We ran PBEsol on HSE06 geometries on the (F_O + V_Si) complex in α-quartz SiO2 in P3221 (charge -2, spin 1/2, about C1 symmetry, nucleus: Si with 4 O at 1.58 to 1.66 Å, 3.54 Å from the atom with the most spin) (remark: HSE06, which gave the structure, may spread the hole too far; the isotropic part lacks core polarization) and found that its A_iso(²⁹Si) is -8.32 MHz and its anisotropic part b of the silicon-29 hyperfine interaction (where A∥ = a + 2b) is -4.72 MHz.
We ran r²SCAN on amorphous InGaZnO4 with an O vacancy (EF at the CBM, referenced to ½O2) (remark: a learned potential made the glass; not checked against measurements) and found that its site-to-site variation (standard deviation) of ΔHf for the defect with charge +2 is 0.59 eV.
We ran DLPNO-CCSD(T)/CBS//B3LYP-D4 plus ωB97M-V/SMD solvation on the aqueous oxidation of the Si-Si bond of SiH(SiH3)F-SiH3 (a cluster model of silicon) by H2O2 (3 further explicit waters, etchant at 1 mol/L, multistep oxidation) (remark: this method missed its lab check) and found that its ΔG of the reactant complex vs. separated reactants (25 °C) is 29.1 kJ mol⁻¹, its Gibbs free energy of the intermediate (adduct) relative to the separated reactants at 25 °C is 57.9 kJ mol⁻¹, its second transition-state free energy at 25 °C for silicon–oxygen bond formation with hydrogen transfer and cleavage of the Si–Si and O–O bonds, referenced to infinitely separated reactants is 80.2 kJ mol⁻¹ and its relative free energy of the product complex (PC) at 25 °C, with the sum of the isolated reactants set to zero is -505.9 kJ mol⁻¹.
When the reaction N-H* + AlMe3 → N-AlMe2* + CH4 (first ligand exchange) on Si(100)-(2×1), with one NH2 and one H on each dimer, and every NH2 on the same side of the row (1.18 nm² cell) is calculated with r2SCAN+rVV10 (remark: its k-points omit Γ, so the gap may be too wide), the E_HOMO − E_vac of the slab before the reaction step is -4.53 eV, the pre-reaction slab LUMO (vs. vacuum) is -3.01 eV and the slab HOMO energy vs. vacuum after reaction (any gas-phase product removed) is -4.28 eV.
We ran r2SCAN+rVV10//rev-vdW-DF2 on C2(ads) → 2 C(ads) on Ru(10-15) (remark: the same calculation in rev-vdW-DF2 missed its lab check) and found that its forward activation barrier from the adsorbed reactant is 1.80 eV.
We ran GGA-PBEsol on Mn at the Σ5 (210)[001] symmetric tilt grain boundary in fcc Cu (dopant on Cu site, 7.0 dopant atoms/nm²) and found that its magnetic moment at the Mn solute site is 3.80 Bohr magnetons.
We ran HSE on Co on Hf's site in monoclinic HfO2 in P21/c (in its lowest form at each charge) (remark: not checked against measurements) and found that its defect relaxation volume in charge state -1 at EF = E_VBM is -2.1 Å^3 and its relaxation volume in charge state -1 with the Fermi level at the conduction band minimum is -2.2 Å^3.
We ran transition-state theory on r2SCAN+rVV10 on the Ru monomer on Mo(110) with a quarter of the first-layer atoms replaced by Sn (remark: not checked against measurements; the added element's arrangement is assumed; the prefactor is assumed, and may be tenfold off) and found that its exchange rate per path with a surface atom at 25 °C is 0.0056 s⁻¹, its exchange rate per path with a surface atom at 100 °C is 4.2 s⁻¹, its exchange rate per path with a surface atom at 250 °C is 8000 s⁻¹ and its exchange rate per path with a surface atom at 400 °C is 520000 s⁻¹.
When the formation of [WO2(C4H3O6)(OH)(H2O)]²⁻ from [WO4]²⁻ and C4H6O6 in aqueous solution (ligand, in any protonation state: L-tartrate) is calculated with r2SCAN-D4/SMD//B3LYP-D4 with no outer waters (remark: not checked against measurements, and ωB97M-V/SMD's mean absolute error on binding constants is 8.1 log units), the logarithmic equilibrium constant log K at 25 °C is 14.4.
When dissociative electron ionisation of an isolated TiFCl2 molecule giving neutral TiFCl, Cl⁺ and 2 outgoing electrons is calculated with B2GP-PLYP-D3(BJ)//ωB97X-D3(BJ) (remark: not checked against measurements), the minimum energy thermochemically required for the reaction at 0 K is 17.55 eV.
We ran ωB97M-V/SMD//B3LYP-D4 with no outer waters on the aqueous conversion of [MoOCl2(OH)2(H2O)]⁻ (distorted octahedral, doublet) to [MoOCl2(OH)2]⁻ (trigonal bipyramidal, doublet) (balanced by liquid water) (remark: not checked against measurements) and found that its standard Gibbs energy difference (products − reactants) at 25 °C is -5.2 kJ mol⁻¹.
When the aqueous cleavage of the Si-O bond of Si(OH)2F-OSiH3 (a cluster model of SiO2) by acid hydrolysis with H3O⁺ (6 further explicit waters, etchant at 1 mol/L, associative path) is calculated with ωB97M-V/SMD//B3LYP-D4 (remark: this method missed its lab check; probably too high, as the hydronium must stay beside the bond), the gas-phase electronic component of the free-energy barrier at 25 °C is 27.8 kJ mol⁻¹, the continuum solvation component of the Gibbs free energy barrier at 25 °C is -46.1 kJ mol⁻¹, the ZPE contribution to ΔG‡ at 25 °C is 19.6 kJ mol⁻¹, the thermal enthalpy part of the Gibbs energy barrier at 25 °C is -6.9 kJ mol⁻¹ and the -TΔS term in the Gibbs free energy barrier at 25 °C is 69.8 kJ mol⁻¹.